First-principles data

We ran HSE12 on a Na-on-K substitution in CsKZnSn in Amm2 (1-in-8 replacement) and found that its theoretical widest gap near the Fermi level is 0.957 eV and its theoretical gap between filled and empty levels is 0.957 eV.